Computed values

Ba3SnTi2O9 (P4/mmm, tetragonal) / PBE / min. optical phonon freq. at Γ (imag. as negative) -273.9 cm-1
CrNbO4 (Pmn21) / PBEsol / min. optical phonon freq. at Γ (imag. as negative) 44.83 cm-1